DFT results

Compound & Space group & Method & Result \\
\hline
monoclinic Co$_6$Ba$_6$O$_{16}$F & Cm & r²SCAN+U & magnetization M 0.00 Bohr magnetons per atom \\
Sc6RuPd & I4/mmm & r2SCAN & heat of formation -0.37 eV/atom \\